GaCuLaCa (F-43m), (110)-oriented surface, 5.1 Å thin film by LDA → near-Fermi-level density of states (DOS, window half-width ≈ 0.2 eV) 0.796 states/eV per atom